Calculated properties

DFT (PBEsol) run on Ca2PF (Pmmn), (010) surface, 10.6 Å film finished: electron affinity χ = 2.25 eV
DFT (PBEsol) run on (100)-oriented monoclinic ordered GeS0.5Te0.5 surface (P2_1/m, #11), 11.5 Å film finished: electron affinity χ = 3.65 eV
HSE12s run on (100)-oriented orthorhombic RbCu2I3 surface (Pnma, #62), 13.9 Å film finished: electron affinity χ = 1.89 eV
r2SCAN meta-GGA run on MgPb2SnSe4 (C2/m), (010) surface, 8.3 Å film finished: electron affinity χ = 3.28 eV
r2SCAN meta-GGA run on MgSnSi2O6 (C2/c), (001) surface, 10.3 Å film finished: electron affinity χ = 2.70 eV
DFT (PBEsol) run on BaSr2Sc2O6 (I4/mmm), (101) surface, 8.0 Å film finished: electron affinity χ = 1.58 eV
BEEF-vdW run on (010)-oriented monoclinic Bi5Sb7 surface (Cm, #8), 13.2 Å film (remark: doubtful: the cells may differ in a second way, such as a distortion that only some of them made, so their differences needn't come from the stated change) finished: electron affinity χ = 4.44 eV
MVS run on K2NaIrH6 (Fm-3m), (110) surface, 11.3 Å film finished: electron affinity χ = 1.39 eV
HISS run on HgZn2SSe2 (Cm), (010) surface, 4.0 Å film finished: electron affinity χ = 3.41 eV
r2SCAN+D4 run on (110)-oriented monoclinic Ga2Si2O7 surface (C2/m, #12), 4.8 Å film finished: electron affinity χ = 4.38 eV
TASK run on (11-20)-oriented trigonal SrLaZn2Si2 surface (P-3m1, #164), 8.4 Å film finished: electron affinity χ = 2.73 eV
HSE06 hybrid DFT run on (111)-oriented cubic Cs2CeI6 surface (Fm-3m, #225), 20.3 Å film finished: electron affinity χ = 4.47 eV
SCAN+rVV10 run on (010)-oriented monoclinic InGaTe3 surface (Cc, #9), 19.2 Å film finished: electron affinity χ = 4.33 eV
SCAN run on (001)-oriented alpha-cristobalite SiO2 surface, 8.8 Å film finished: electron affinity χ = 4.17 eV [experiment: SiO2 (amorphous): electron affinity = 0.9 eV (298 K)]
HLE16 run on (001)-oriented monoclinic CuGaOS surface (P2_1/c, #14), 5.9 Å film finished: electron affinity χ = 4.45 eV
DFT (PBEsol) run on SrSnS2 (Pmn21), (100) surface, 10.4 Å film finished: electron affinity χ = 3.30 eV
DFT-LDA run on (100)-oriented tetragonal Cu2AlBS4 surface (I-4, #82), 12.7 Å film (remark: doubtful: the cells may differ in a second way, such as a distortion that only some of them made, so their differences needn't come from the stated change) finished: electron affinity χ = 5.02 eV
HSE06 hybrid DFT run on (010)-oriented monoclinic AgInZrTe3 surface (P2_1/m, #11), 8.2 Å film finished: electron affinity χ = 4.13 eV
HSE06 hybrid DFT run on (110)-oriented orthorhombic Cu2SiS3 surface (Cmc2_1, #36), 16.3 Å film finished: electron affinity χ = 3.50 eV
DFT (PBEsol) run on (11-20)-oriented rhombohedral Na2ScO6I surface (R-3, #148), 5.5 Å film finished: electron affinity χ = 4.28 eV
DFT-LDA run on Pb4CdS3Se2 (R3m), (11-20) surface, 6.2 Å film (remark: doubtful: the cell's symmetry or starting geometry may have kept it from a lower structure) finished: electron affinity χ = 4.33 eV
DFT (PBEsol) run on YScSb2, thin (001)-oriented layer, about 8 Å thick ({110} on the underlying cubic axes), with As for the outermost Sb finished: electron affinity χ = 3.64 eV
DFT (PBEsol) run on CsC2N5 (C2/c), (001) surface, 12.0 Å film finished: electron affinity χ = 2.32 eV
DFT (PBEsol) run on TbH2O2Cl (P21/m), (010) surface, 5.4 Å film (remark: not the ground state) finished: electron affinity χ = 4.53 eV
mBEEF run on Li2PtBr6 (P-31m), sheet, 2 layers finished: electron affinity χ = 5.23 eV
r2SCAN meta-GGA run on Rb4KF5 (I4/mmm), (100) surface, 7.9 Å film finished: electron affinity χ = 0.42 eV
HSE06 hybrid DFT run on (11-20)-oriented trigonal ordered In0.75Al0.25As surface (P3m1, #156), 8.4 Å film finished: electron affinity χ = 3.69 eV
DFT (PBEsol) run on (100)-oriented tetragonal EuZnSbF surface (P4/nmm, #129), 8.5 Å film finished: electron affinity χ = 2.84 eV
DFT (PBEsol) run on (11-20)-oriented rhombohedral Ca2LuSbO6 surface (R-3, #148), 8.6 Å film finished: electron affinity χ = 3.62 eV
TASK run on (010)-oriented monoclinic In2AlP3 surface (Cm, #8), 12.2 Å film finished: electron affinity χ = 3.66 eV
SG4 run on (100)-oriented tetragonal AgCd2AlO4 surface (I-42m, #121), 12.6 Å film finished: electron affinity χ = 6.17 eV
r2SCAN+D4 run on (001)-oriented tetragonal Fr5HF4 surface (I4/m, #87), 9.2 Å film finished: electron affinity χ = 0.39 eV